Computed values

PBEsol0 predicts that Mg4Zn4S7Se (P3m1) has a computed largest energy gap near the Fermi level of 3.757 eV and a computed E$_{LUMO}$ − E$_{HOMO}$ of 3.757 eV.